Calculated properties

r2SCAN run on V in Im-3m, Cl in an interstitial position (Cl_i), lowest-energy site, Cl coordinated by 6 V (remark: run without spin, though r2SCAN would give the crystal moments) finished: Cl Bader charge = -1.33 e, Cl Bader volume = 14.5 Å^3
HSE06 on r2SCAN geometries run on CSi in P63mc, C-site Si at the C-core 30° partial (Shockley type, basal plane), 4H polytype, Burgers vector 1/3⟨1-100⟩, line along ⟨11-20⟩, glide plane (0001), core structure: glide set, with its core atoms paired along the line, one defect per 12.3 Å of line (remark: the same calculation in r2SCAN missed its lab check in Si) finished: dislocation binding energy for a Fermi level 0.46 eV above the valence band maximum, positive if attractive = 2.76 eV, dislocation binding energy for a Fermi level 2.39 eV above the valence band maximum, positive if attractive = 2.35 eV
r2SCAN run on V_O filled by one H in amorphous In-Ga-O, In:Ga = 1:5, -1 charge state, H–In and H–Ga bond lengths 1.68 and 2.17 Å, shortest H···O distance 2.46 Å (remark: a learned potential made the glass; this method's wavenumbers just missed their lab check) finished: highest harmonic vibrational frequency of H = 1933 cm^-1, H Bader charge = -0.34 e
harmonic transition-state theory on optB88-vdW//rev-vdW-DF2 run on reaction ScCp2Cl* → ScCp2* + Cl* on Al/Sc-terminated Al3Sc(111) precovered with 2.5 (Cp) per nm², surface cell area 2.03 nm² (remark: the same calculation in rev-vdW-DF2 missed its lab check on clean surfaces' barriers; an adsorbed state may be short-lived; the surface itself rearranges; may be too fast, as any rise to the separated fragments isn't counted) finished: base-10 logarithm of the forward reaction rate constant in s⁻¹ at 200 °C = 3.5, base-10 logarithm of the forward reaction rate constant in s⁻¹ at 300 °C = 5.0, base-10 logarithm of the forward reaction rate constant in s⁻¹ at 400 °C = 6.0
PBE0-D3(BJ)//ωB97X-D3(BJ) run on gas-phase dissociative electron attachment e⁻ + Hf(iPr)(NMe2)3 → Hf(iPr)(NMe2)2 + NMe2⁻ (remark: not checked against measurements) finished: 0 K thermochemical limit for the reaction = 3.69 eV
HSE06-D3(BJ)//r2SCAN+rVV10 with a CCSD(T) cluster correction run on β-Si3N4(0001) with respective NH2 and NH surface densities of 6.0 and 6.0 nm⁻², reaction N-SiH2(NHtBu)* + H → N-SiH2* + tBuNH2 (ligand's removal by a hydrogen atom; following N-H* + SiH2(NHtBu)2 → N-SiH2(NHtBu)* + tBuNH2; the grafted Si is bonded to one NH of the surface), 1.50 nm² supercell (remark: not checked against measurements) finished: ΔE_rxn (separated reactants → separated products) = 0.00 eV
r2SCAN run on a-GaZnO (Ga:Zn = 1:5), Zn atom (bonded to 5 O at 1.99 to 2.23 Å), defect-free, melt-quenched sample 6 (remark: such values missed their lab check; a learned potential made the glass) finished: electric quadrupole interaction constant C_Q(⁶⁷Zn) = -11.5 MHz, electric field gradient asymmetry parameter = 0.72
LDA run on layered hexagonal (held flat) AlN with Sr on 12.5% of the cation sites and Ti on 12.5% of the cation sites, stress-free, one quasi-random Al36Sr6Ti6N48 cell (remark: the same calculation in HSE06 missed its lab check) finished: computed band gap (counting any defect levels) = 1.31 eV
rev-vdW-DF2 run on hydroxylated α-Al2O3(0001), with 15.3 bridging OH per nm², band of the symmetric Si-Cl stretch of Cl bonded to Si (mixed with the motion of the slab's own bonds; skeletal bend at Al bonded to six O; one mode per cell) at the reacting site after the step O-H* + Si(nPr)Cl3 → O-Si(nPr)Cl2* + HCl, 1.4 nm² cell (remark: the product may have lower forms) finished: average length of the stretching bonds = 2.123 Å
HSE06 run on monoclinic HfO2, Ca–vacancy defect pair (CaHf–VO), charge -1, spin 1/2, on the O site with 3 Hf at a mean 2.08 Å, about C1 symmetry, nucleus: O with 4 Hf at 2.08 to 2.25 Å, 4.92 Å from the atom with the most spin finished: ¹⁷O A-tensor eigenvalue of smallest magnitude = -6.49 MHz, ¹⁷O principal hyperfine coupling constant (middle by magnitude) = -6.63 MHz, ¹⁷O A-tensor eigenvalue of largest magnitude = -10.5 MHz, core-polarization contribution to the ¹⁷O isotropic hyperfine coupling constant = 0.77 MHz
harmonic transition-state theory on RPBE//rev-vdW-DF2 run on elementary step SiH4* → SiH3* + H* on the Si termination of TaSi2(10-12) at 7.9 nm⁻² Br precoverage, surface cell area 1.53 nm² (remark: the surface itself rearranges; it may split as it lands; the layer has a lower arrangement that the search missed; the layer rearranges into a higher form than its reference, and a lower one may exist; may include a further rebuilding of the surface; getting through the layer probably has a higher barrier; the reactant is unbound in this method, so this means little) finished: base-10 logarithm of the forward reaction rate constant in s⁻¹ at 200 °C = -7.8, base-10 logarithm of the forward reaction rate constant in s⁻¹ at 300 °C = -4.8, base-10 logarithm of the forward reaction rate constant in s⁻¹ at 400 °C = -2.6
r2SCAN+rVV10 run on bare Ir(111) surface, surface Ir atom (bonded to 9 Ir, and to Ti of the adsorbate; 0.1 Å above the adsorbate-free surface's top heavy atom) beside the adsorbed product of the step Ti(NMe2)4 → Ti(NMe2)3* + NMe2*, areal coverage of 0.98 per square nanometer (remark: the product may have lower forms) finished: shortest Ir–Ir bond length = 2.68 Å, maximum bond distance r_max(Ir–Ir) = 2.81 Å, Ir–Ti bond length to the adsorbate = 2.47 Å
r2SCAN run on a-InZnO (In:Zn = 5:1), O atom (neighbours In at 2.14 Å (which has 5 O), In at 2.15 Å (3 O), Zn at 2.19 Å (5 O), In at 2.34 Å (6 O); 3.02 Å from the defect) at an O vacancy holding one H (charge 0; as H on metal; the missing O was bonded to 4 In; nearest metals In at 1.8 Å, In at 2.4 Å, In at 2.7 Å, In at 2.7 Å and Zn at 3.4 Å) (remark: not checked against measurements; a learned potential made the glass; it may ionize in a larger cell; this form is never the stable one in HSE06) finished: A_iso(¹⁷O) = -33.3 MHz, ¹⁷O hyperfine coupling Axx (smallest-magnitude principal value) = -25.0 MHz, principal ¹⁷O hyperfine coupling constant of intermediate magnitude = -25.1 MHz, principal ¹⁷O HFCC (largest in magnitude) = -49.8 MHz
RPBE//rev-vdW-DF2 run on adsorbed SiCl4 on Si-terminated Mo3Si(110) carrying 16.3 pre-adsorbed O per nm², surface cell area 1.35 nm² (remark: the same calculation in rev-vdW-DF2 missed its lab check on clean surfaces; the surface itself rearranges; the layer rearranges into a lower form than its reference; the search may have missed a lower arrangement of the layer; may include a further rebuilding of the surface) finished: binding energy to the surface (negative if bound) = 0.24 eV, ΔE_ads relative to the clean surface (positive = weaker adsorption) = -0.06 eV
HSE06 run on V_O filled by one H in amorphous In-Si-O, In:Si = 5:1, site average (remark: a learned potential made the glass; not checked against measurements; leaves out levels buried in the valence band, so may be too shallow; some of its traps are shallow in r2SCAN, and may ionise in a larger cell) finished: filled KS defect level referenced to the conduction-band minimum, charge -1 = -0.63 eV
HSE06 run on monoclinic ZrO2 in P21/c, N on O's site next to Nb on Zr's site, charge +1, spin 1/2, on the O site with 3 Zr at a mean 2.09 Å, about C1 symmetry, nucleus: Nb with 6 O at 1.91 to 2.23 Å and 1 N at 2.02 Å, part of the defect, 2.02 Å from the atom with the most spin (remark: transition-metal guests' couplings missed their lab check; this charge is never the stable one) finished: ⁹³Nb isotropic hyperfine coupling constant = -46.1 MHz, anisotropic hyperfine constant b of ⁹³Nb (A∥ = a + 2b) = -2.92 MHz
CCSD(T)//ωB97X-D3(BJ) run on the gas-phase dissociation Se(OiPr)2 → Se(OiPr) + OiPr (remark: not checked against measurements) finished: BDE(0 K) = 2.60 eV
r2SCAN run on amorphous Ga2O3 (a-Ga2O3), O atom (bonded to 3 Ga; 2.62 Å from the defect) at an O vacancy holding one H (charge +1; as H on metal; the missing O was bonded to 3 Ga; nearest metals Ga at 1.9 Å, Ga at 2.1 Å, Ga at 2.1 Å, Ga at 3.0 Å and Ga at 3.2 Å) (remark: such values missed their lab check; a learned potential made the glass) finished: ¹⁷O NMR quadrupolar coupling parameter C_Q = 5.38 MHz, electric field gradient asymmetry parameter = 0.32
rev-vdW-DF2 run on reaction Ni(dmap)2* → Ni(CH3N(CH3)CHCH(CH3)O)(dmap)* + H* on Ni/Si-terminated NiSi(111) precovered with 2.6 H per nm², 1.54 nm² cell, dmap: 1-dimethylamino-2-propoxide (remark: this method missed its lab check on clean surfaces' barriers; further bonds break past the saddle) finished: activation energy from the adsorbed reactant = 2.11 eV, TS energy vs. gas-phase reactant = -1.88 eV
HSE06 on r2SCAN geometries run on InP in F-43m, missing phosphorus atom in the phosphorus-terminated core of the 90° Shockley partial, Burgers vector 1/6⟨112⟩, line along ⟨110⟩, glide plane (111), core structure: glide set, with the double-period reconstruction, one defect per 16.7 Å of line (remark: not checked against measurements; a neighbour fills the vacancy at the core or in the bulk) finished: equilibrium charge state q at the dislocation core for EF = E_VBM + Eg/2 = -1 e, most stable charge state in the bulk with the Fermi level at mid-gap = 1 e, +3/+1 charge-state transition energy in the bulk crystal, away from the dislocation, referenced to the bulk valence band edge = 0.28 eV, +1/-1 charge-state transition energy in the bulk crystal, away from the dislocation, referenced to the bulk valence band edge = 1.07 eV
rev-vdW-DF2//r2SCAN+rVV10 run on OH-terminated α-cristobalite SiO2(101) with 4.9 OH nm⁻² as single silanols, reaction O-Ta(NtBu)(NEtMe)2* + H2O → O-Ta(NtBu)(NEtMe)(OH)* + HNEtMe (co-reactant's ligand exchange; following O-H* + Ta(NtBu)(NEtMe)3 → O-Ta(NtBu)(NEtMe)2* + HNEtMe; the grafted Ta is bonded to one O of the surface), 1.63 nm² supercell (remark: not checked against measurements; the reference surface relaxed to a lower form) finished: E(pre-reaction complex) − E(surface) − E(gas-phase reactant) = -0.70 eV, ΔE_rxn (separated reactants → separated products) = 0.24 eV, E_rxn at the preferred site among those considered (non-interacting reactants to non-interacting products) = -0.47 eV, relative energy of the adsorbed product state before desorption (separated reactants = 0) = -0.68 eV, desorption energy of the gas-phase product = 0.91 eV
HSE06 run on hexagonal La2O3 in P-3m1, Al on La's site next to a vacancy of O, charge -1, spin 1/2, on the O site with 4 La at a mean 2.39 Å, about Cs symmetry, nucleus: La with 7 O at 2.36 to 2.77 Å, 4.01 Å from the atom with the most spin, mean of 2 alike (remark: hardly checked against measurements for such a metal; the orbital term is left out, and may be large; the isotropic part lacks core polarization) finished: smallest-magnitude principal value of the ¹³⁹La hyperfine tensor = 7.14 MHz, intermediate-magnitude principal value of the ¹³⁹La hyperfine tensor = 7.48 MHz, principal ¹³⁹La hyperfine coupling of largest magnitude = 8.05 MHz
TASK run on a regular Hf atom (as a self-trapping site) near the interface of HfO2/SiO2 on Si0.75Ge0.25(001) strained to Si, 0.7 Å into the amorphous SiO2 from interface 2, the first interface of SiO2 with HfO2, at a site bonded to 5 O (remark: one site in one model; shallow levels aren't counted) finished: stable charge from the valence band maximum to the conduction band minimum of Si0.75Ge0.25 = 0.00 e
optB88-vdW on rev-vdW-DF2 geometries run on bare wurtzite ZnO(10-10), ordered monolayer of the alcohol C10H5F17O (R-OH → RO* + H*, R = 1H,1H,2H,2H-perfluorodecyl, H* on a surface anion) (remark: not checked against measurements; a small difference, which magnifies errors; at one density or more, protons moved, so the layer isn't quite the equation's product) finished: differential reaction energy per molecule from 1.99 to 2.39 molecules/nm² (negative = favorable) = -2.0 eV, differential reaction energy per molecule from 2.39 to 2.98 molecules/nm² (negative = favorable) = -2.6 eV